[DD-PBE0 on HSE06 geometries] beta-Ga₂O₃ [C2/m, monoclinic], Ge–N complex (Ge(Ga)–N(O)), charge +1, spin 1/2, on the Ga site with 4 O at a mean 1.84 Å and the O site with 3 Ga at a mean 1.87 Å, about C1 symmetry, nucleus: Ga with 4 O at 1.82 to 1.87 Å, 3.39 Å from the atom with the most spin (remark: the isotropic part lacks core polarization): gallium-69 contact hyperfine constant = -7.60 MHz, ⁶⁹Ga anisotropic hyperfine parameter b (A∥ = a + 2b) = 0.40 MHz
[HSE06 hybrid DFT] α-GaN, In–vacancy complex (In(Ga)–V(Ga)), charge 0, spin 3/2, about Cs symmetry, nucleus: Ga with 4 N at 1.93 to 1.94 Å, 3.91 Å from the atom with the most spin, mean of 2 alike (remark: the isotropic part lacks core polarization): gallium-69 contact hyperfine constant = -31.7 MHz, ⁶⁹Ga anisotropic hyperfine parameter b (A∥ = a + 2b) = 1.27 MHz